compound; symmetry; case; functional; remark; Sb 3d core-level shift relative to the perfect crystal [eV]
zinc-blende GaSb; F-43m; Ga on Sb's site, charge -2, atom: Sb with 4 Ga at 2.64 to 2.69 Å, 4.3 Å from the defect; HSE06 ΔSCF on r2SCAN geometries; "such values missed their lab check, which had only other elements; one k-point can split like atoms by about 0.3 eV"; -0.46